[r2SCAN+rVV10//rev-vdW-DF2] the reaction Hf(NH2)Br* → Hf(NH2)* + Br* on Hf/N-terminated HfN(100) (remark: this method puts whole depositions too far uphill; the program warned about an electronic state): reaction energy at infinite separation of the adsorbed species = 0.86 eV
[r2SCAN+rVV10//rev-vdW-DF2] TiBr4* + AlH3* → AlH3Br* + TiBr3* on Al3Ti(110) (Al termination) (remark: this method puts whole depositions too far uphill; may include the slab's own magnetism; the program warned about an electronic state): reaction energy at infinite separation of the adsorbed species = 0.01 eV
[optB88-vdW//r2SCAN+rVV10] amorphous Al2O3 film surface with an areal OH density of 7.2/nm², reaction [C6H5S]* + MoO2Cl2 → Cl* + [C6H5S]MoO2Cl at a full inhibitor layer of benzenethiol (bound by PhSH + OH* → C6H5S* + H2O; 2.7 per nm²), less one molecule per cell,, A = 1.11 nm² per cell (remark: not checked against measurements; one patch of a glass that a learned potential made; the slab has a lower form): reaction energy from the separated reactants to the adsorbed products = -1.10 eV, reaction energy to the fully separated products, referenced to the separated reactants = -0.11 eV
[rev-vdW-DF2//r2SCAN+rVV10] Si(100)-(2×1), with one F on each dimer atom, etch step (*Si)SiF3 → *SiF + SiF2(g) (SiF2 leaving; once the site has reacted with 2 F2), 1.18 nm² cell (remark: r2SCAN+rVV10 missed its lab check on desorption): energy of reaction with the products at infinite separation = 1.99 eV, energy change on desorption of the gaseous product = 0.22 eV